optB88-vdW//rev-vdW-DF2 gives the bond scission of adsorbed CH2CCH that gives CH2CC* and H* on molybdenum (111) (remark: not checked against measurements) an energy of reaction with all species adsorbed separately of -0.36 eV.
r2SCAN+rVV10 predicts that the reaction Ru(tmm)(CO)3 → Ru(tmm)(CO)3* (between the inhibitors; Ru(tmm)(CO)3 = tricarbonyl(trimethylenemethane)ruthenium) at a full inhibitor layer of 1,2,4-triazole (bound by triazole → C2H3N3*; 3.8 per nm²), less one molecule per cell, on clean Ru(0001) (1.57 nm² supercell) (remark: not checked against measurements; the inhibitors move aside, over an unknown barrier) has an energy of the adsorbed products relative to the separated reactants of -2.92 eV.
r2SCAN+rVV10 predicts that the reaction Si-H + HF → Si-F + H2 of one molecule with one Si-H bond in hydrogenated amorphous silicon nitride (SiN:H) with 20% H (modelled as Si44N62H26) (at one 1.48 Å bond picked for a low transition state, with the attacked Si bonded to H at 1.48, N at 1.71, N at 1.76 and N at 1.79 Å, and the leaving H to 1 Si) (remark: this method missed its lab check on reaction energies; the glass is a bond-switching model) has an E_products − E_reactants (free molecule and empty glass as reactants, byproduct removed to the gas phase) of -1.54 eV.
r2SCAN+rVV10//rev-vdW-DF2 gives the bond scission of adsorbed AlH2Cl that gives AlH2* and Cl* on copper (111) (remark: this method puts whole depositions too far uphill) an energy of reaction with all species adsorbed separately of 0.39 eV.
RPBE//rev-vdW-DF2 predicts that the reaction SiCl2N(CH3)2* → SiClN(CH3)2* + Cl* on Si-terminated tetragonal WSi2(112) (remark: not checked against measurements) has an energy of reaction with all species adsorbed separately of -0.29 eV.
optB88-vdW//rev-vdW-DF2 predicts that the reaction Ru(dmbd)(CO)3* → Ru(CO)3* + dmbd* on Al-terminated RuAl(100) (dmbd: 2,3-dimethylbutadiene) (remark: this method puts whole depositions too far uphill) has an energy of reaction with all species adsorbed separately of -2.72 eV.
optB88-vdW//rev-vdW-DF2 gives the reaction of adsorbed WOCl4 with adsorbed SiH3 to form adsorbed WOCl3 and SiH3Cl on W(110) (remark: this method puts whole depositions too far uphill) an energy of reaction with all species adsorbed separately of -0.41 eV.
optB88-vdW//rev-vdW-DF2 gives the reaction of adsorbed H2 with adsorbed I to give adsorbed HI and adsorbed H on the Si-terminated (112) surface of tetragonal MoSi2 (remark: not checked against measurements) an energy of reaction with all species adsorbed separately of 0.82 eV.
rev-vdW-DF2//r2SCAN+rVV10 predicts that the reaction Ru(acac)2(CO)2 → Ru(acac)2(CO)* + CO (Ru(acac)2(CO)2 = bis(acetylacetonato)dicarbonylruthenium) on amorphous SiO2 with 4.1×10¹⁴ OH/cm² (1.45 nm² supercell) (remark: not checked against measurements; one patch of a glass that a learned potential made; the slab has a lower form) has an energy of the adsorbed products relative to the separated reactants of 0.38 eV, an energy of the separated products relative to the separated reactants of 0.59 eV and a reaction energy for desorption of the gaseous product of 0.21 eV.
optB88-vdW//rev-vdW-DF2 predicts that the surface reaction Hf(N(CH3)2)2(ads) → Hf(N(CH3)2)(ads) + N(CH3)2(ads) on HfN(100) with Hf/N termination (remark: this method puts whole depositions too far uphill; the program warned about an electronic state) has an energy of reaction with all species adsorbed separately of 1.25 eV.
rev-vdW-DF2//r2SCAN+rVV10 predicts that the etch step (*Si)2SnCl2 → the surface without it + SnCl2(g) (SnCl2 leaving; once the site has reacted with 1 Cl2; Sn in place of the reacting Si atom) on Si(100)-2×1 with the dangling bond of every dimer atom saturated by one Cl (1.18 nm² surface cell) (remark: r2SCAN+rVV10 missed its lab check on desorption; includes the strain of a crowded layer) has a ΔEr (final state: separated products) of 0.57 eV.
rev-vdW-DF2 gives Si2Cl6* → 2 SiCl3* on Si-terminated Mo3Si(110) (remark: not checked against measurements) an energy of reaction with all species adsorbed separately of -2.06 eV.